DFT results

(111)-oriented SrTiO₃/BaZrO₃ perovskite superlattice, period of 2 + 2 cation planes, relaxed to zero stress by DFT (PBEsol) (remark: not checked against measurements) → energy measured from the phase-separated perovskites 0.5 SrTiO₃ + 0.5 BaZrO₃ 143.5 meV per formula unit